## H-passivated Si(100)-2×1 (one H on every dimer atom) after H-to-Cl exchange at an areal density of 0.8 nm⁻², recoil ejection of SiCl from the surface, kick along the outward normal to the group SiCl as a whole, which has 3 Si-Si bonds to the surface and whose Si lies 1.94 Å below the highest atom, 1.18 nm² cell at 0 K
r²SCAN+rVV10 on r²SCAN geometries results
remark: the same calculation in r2SCAN missed its lab check on differences between elements' cohesive energies
unrelaxed binding energy of SiCl (cost of removal as a neutral unit, all atoms fixed): 6.63 eV